r2SCAN+rVV10 run on clean silicon (001) 2×1 surface with SB steps of the rebonded type, reaction PH3(g) → PH2* + H* (dissociative adsorption) at two neighbouring rebonded atoms at a step's foot (bare Si and bare Si), 4.73 nm² cell (remark: other bonds change too; the steps were kept buckled, though a level form with spins is lower in some methods) finished: P-Si distance at the transition state (a bond that the reaction forms) = 2.26 Å, H-Si distance at the transition state (a bond that the reaction forms) = 1.95 Å, P-H distance at the transition state (a bond that the reaction breaks) = 1.63 Å, lower bound on the transition state's imaginary frequency = 735 cm-1